PBEsol run on MgCd2Te3 (Imm2) finished: arithmetic mean of the Voigt and Reuss shear moduli = 13.09 GPa, Young's modulus (Voigt–Reuss–Hill average) = 35.38 GPa, VRH Poisson's ratio = 0.351, aggregate compressional wave velocity VP = 3.328 km/s, polycrystalline shear wave velocity = 1.594 km/s
PET-OMat-S (machine-learned potential) run on Cu2CaGeSe4 (I-42m) finished: arithmetic mean of the Voigt and Reuss shear moduli = 13.99 GPa, Young's modulus (Voigt–Reuss–Hill average) = 38.21 GPa, elastic stiffness constant C11 = 76.60 GPa, elastic stiffness constant C12 = 50.10 GPa, elastic stiffness constant C13 = 43.58 GPa, elastic stiffness constant C33 = 42.38 GPa
MACE-MPA-0 (machine-learned potential) run on Al4 As3 Ga2 P3 (Cm, monoclinic) finished: arithmetic mean of the Voigt and Reuss shear moduli = 39.89 GPa, Young's modulus (Voigt–Reuss–Hill average) = 103.4 GPa, VRH Poisson's ratio = 0.296, theoretical Vickers hardness (Hv, empirical model) = 6.024 GPa, aggregate compressional wave velocity VP = 6.228 km/s, polycrystalline shear wave velocity = 3.354 km/s
MACE-MPA-0 (machine-learned potential) run on TaTi2O6 (P-31m), P-31m order with 33% unlike pairs finished: arithmetic mean of the Voigt and Reuss shear moduli = 57.77 GPa, Young's modulus (Voigt–Reuss–Hill average) = 150.6 GPa, elastic stiffness constant C11 = 256.4 GPa, elastic stiffness constant C12 = 96.73 GPa, elastic stiffness constant C13 = 72.58 GPa, elastic stiffness constant C33 = 177.1 GPa